r2SCAN run on SnCdK2S4 [I-42m], at 1.5 GPa finished: lowest zone-center optical phonon frequency (negative if imaginary) = 69.72 cm-1, direction-averaged optical dielectric constant = 4.670, long-wavelength refractive index n∞ averaged over polarisation directions = 2.161, birefringence Δn (ne − no) = 0.274
r2SCAN run on V2MgTe4 [C2/m] finished: lowest zone-center optical phonon frequency (negative if imaginary) = 80.70 cm-1
PBEsol run on Cr2InB [P63/mmc] finished: lowest zone-center optical phonon frequency (negative if imaginary) = 71.41 cm-1
vdW-DF run on GaZnAuTi [Pmmm] finished: lowest zone-center optical phonon frequency (negative if imaginary) = 66.36 cm-1
MACE-MPA-0 (machine-learned potential) run on BeMg2S3 [Cc] finished: lowest zone-center optical phonon frequency (negative if imaginary) = 92.99 cm-1
PBEsol run on NbKSe3 [R-3] finished: lowest zone-center optical phonon frequency (negative if imaginary) = 46.60 cm-1
r2SCAN run on ZnCoAuHf [F-43m] (remark: not the ground state) finished: lowest zone-center optical phonon frequency (negative if imaginary) = 134.8 cm-1
HSE12s run on Sc2ZrN3 [Immm] finished: lowest zone-center optical phonon frequency (negative if imaginary) = 221.9 cm-1
PBEsol run on Au2K2Se3S [Amm2], lattice parameters set to Rb2Au2Se3S values finished: lowest zone-center optical phonon frequency (negative if imaginary) = 13.77 cm-1
PBEsol run on ordered In1.5Al0.5O3 [P-6m2] finished: lowest zone-center optical phonon frequency (negative if imaginary) = 77.22 cm-1, direction-averaged optical dielectric constant = 4.535, long-wavelength refractive index n∞ averaged over polarisation directions = 2.130
r2SCAN+D3(BJ) run on AgHS [Aem2], (100)-plane biaxial strain: +1.5%, cell clamped out of plane (remark: doubtful: it relaxed to a cell whose proportions differ from the given one's by over 8%) finished: lowest zone-center optical phonon frequency (negative if imaginary) = 49.93 cm-1
HSE06 run on Pb2SiC [P3m1] finished: lowest zone-center optical phonon frequency (negative if imaginary) = -32.34 cm-1